With transition-state theory on optB88-vdW//r²SCAN+rVV10, we obtain for TiBr4 adsorbed on a full inhibitor layer of (dimethylamino)trimethylsilane (bound by SiMe3(NMe2) + H* → SiC3H9* + C2H7N; 0.7 per nm²) on SiOCH, modeled as methylated amorphous SiO2 with 2.8 Si-CH3 and 1.4 OH per nm² (simulation cell cross-section 1.45 nm²) (remark: not checked against measurements; one patch of a glass that a learned potential made; the slab may have a lower form; with estimated vibrations) a log10 of the molecular desorption rate constant in s⁻¹ at 250 °C of 11.5 and a log10 of the molecular desorption rate constant in s⁻¹ at 400 °C of 12.7.